Computed values

r²SCAN predicts that Mg3Al2N4 (C2/c) (+1.2% uniaxial strain along [100]) has a volume of 10.8 A^3/atom.
GGA-PBE predicts that Mg2Cd2HgS5 (P3m1, #156) (in the unit cell of Mg2Cd2HgSe5) has an effective mass of electrons of 0.12 m_0.
GGA-PBEsol predicts that SnGe3O8 (Cmmm, #65) (+2.4% axial strain in the [010] direction) has a first-shell Ge bond distance (max.) of 2.021 angstrom and an average lateral strain of -0.194 %.
MACE-MPA-0 (machine-learned potential) gives PrAu2Cd (Fm-3m) (+2.25% biaxial strain in the (001) plane) (remark: not the ground state) a volume of 23.6 A^3/atom.